Task: estimate the r2SCAN with spin–orbit coupling result for BiP₅ (P2₁/m) (remark: The undoped crystal's own electrons and holes change the coefficient by 10 μV/K or more up to 10²⁰ per cm³ at 300 K, up to 10²⁰ at 600 K and up to 10²⁰ at 900 K, and the second set's often at heavier doping and lower temperature too. Those values, of which some even have their sign reversed, hang on the overlap, and on giving electrons and holes the same relaxation time. r2SCAN can close a real gap. HSE06 gives these bands no gap).
Answer: undoped Seebeck coefficient (third, 300 K) -33 μV/K, undoped Seebeck coefficient (third, 600 K) -52 μV/K and undoped Seebeck coefficient (third, 900 K) -61 μV/K

Task: estimate the DFT-r2SCAN result for AuO (C2/c) (T = 300 K).
Answer: median speed (heat carriers along the worst direction) 0.99 km/s and median lifetime (heat carriers along the worst direction) 29 ps

Task: estimate the DFT-r2SCAN result for Zn₃InAlO₆ (R3m).
Answer: mean on site force constant (Zn) 178 N/m, mean on site force constant (In) 284 N/m, mean on site force constant (Al) 319 N/m and mean on site force constant (O) 218 N/m

Task: estimate the DFT-r2SCAN result for Chevrel-phase YMo6S8 (R-3).
Answer: mean phonon frequency (Y) 74 cm-1, mean phonon frequency (Mo) 227 cm-1 and mean phonon frequency (S) 277 cm-1

Q: What does r2SCAN with spin–orbit coupling give for p-type transport in Te₂Se (R3m) (remark: The undoped crystal's own electrons and holes change the coefficient by 10 μV/K or more up to 10¹⁹ per cm³ at 600 K and up to 10²⁰ at 900 K, and the second set's often at heavier doping and lower temperature too. Those values, of which some even have their sign reversed, hang on the gap, and on giving electrons and holes the same relaxation time. r2SCAN usually makes a gap too narrow. HSE06 gives these bands a gap of 0.41 eV)?
A: The Seebeck coefficient at 300 K (doping 1e+18 per cm³) is 583 μV/K, the Seebeck coefficient at 300 K (doping 1e+19 per cm³) is 391 μV/K, the Seebeck coefficient at 300 K (doping 1e+20 per cm³) is 222 μV/K and the Seebeck coefficient at 300 K (doping 1e+21 per cm³) is 101 μV/K.

Q: What does DFT-r2SCAN give for HoTaO4 (P2/c)?
A: The highest polar longitudinal frequency is 833 cm-1.

Task: estimate the r2SCAN+rVV10 result for ZnIn₂Te₃Se (P1).
Answer: nearest neighbours (Zn–Se) 2.47 Å, nearest neighbours (In–Se) 2.63 Å and nearest neighbours (Zn–Te) 2.65 Å

Q: What does DFT-r2SCAN give for D88 pentatitanium trisilicide (T = 600 K)?
A: The frequency below which heat is carried (50%) is 108 cm-1 and the frequency below which heat is carried (90%) is 256 cm-1.

Task: estimate the HSE06 with spin–orbit coupling result for CuInMo₂O₈ (C2/c).
Answer: undoped Seebeck coefficient (best conducting, 600 K) -84 μV/K, undoped Seebeck coefficient (best conducting, 900 K) -114 μV/K, undoped Seebeck coefficient (second, 600 K) -896 μV/K, undoped Seebeck coefficient (second, 900 K) -632 μV/K, undoped Seebeck coefficient (third, 600 K) -17 μV/K and undoped Seebeck coefficient (third, 900 K) -42 μV/K

Q: What does DFT-r2SCAN give for Ca₃C₃Se (P1)?
A: The mean on site force constant (Ca) is 94 N/m, the mean on site force constant (C) is 424 N/m and the mean on site force constant (Se) is 93 N/m.

Task: estimate the r2SCAN+U result for ZnNi₂O₄ (I4₁/a) (T = 300 K).
Answer: frequency below which heat is carried (50%) 78 cm-1 and frequency below which heat is carried (90%) 209 cm-1

Task: estimate the r2SCAN+U result for manganese gallate (MnGa₂O₄) (I-4).
Answer: rms displacement along one axis at 298 K (Mn) 0.101 Å, rms displacement along one axis at 298 K (Ga) 0.085 Å and rms displacement along one axis at 298 K (O) 0.096 Å

Q: What does DFT-r2SCAN give for C 1s in YRh₃C (Pm-3m) (reference: graphite, in space group 194)?
A: The binding energy from the Fermi level is 284.60 eV, the binding energy shift is 0.20 eV, the initial state part of the shift is 1.61 eV and the screening part of the shift is -1.41 eV.

Q: What does r2SCAN+U and HSE06 give for iron(III) niobate (FeNbO₄) (C2/m)?
A: The electronic permittivity is 4.70, the ionic permittivity is 14.4, the refractive index is 2.17, the birefringence is 0.093, the reflectance below the gap is 0.136 and the electronic polarisability is 10.1 Å³ per formula unit.

Q: What does HSE06 with spin–orbit coupling give for p-type transport in Cu₂ScGaO₄ (P-3m1)?
A: The Seebeck coefficient at 900 K (doping 1e+18 per cm³) is 874 μV/K, the Seebeck coefficient at 900 K (doping 1e+19 per cm³) is 676 μV/K, the Seebeck coefficient at 900 K (doping 1e+20 per cm³) is 477 μV/K and the Seebeck coefficient at 900 K (doping 1e+21 per cm³) is 277 μV/K.

Task: estimate the HSE06 with spin–orbit coupling result for conduction-band electrons in wurtzite aluminum phosphide (P6₃mc).
Answer: highest power factor over relaxation time (300 K) 31 ×10¹⁰ W/(m K² s), highest power factor over relaxation time (600 K) 87 ×10¹⁰ W/(m K² s) and highest power factor over relaxation time (900 K) 150 ×10¹⁰ W/(m K² s)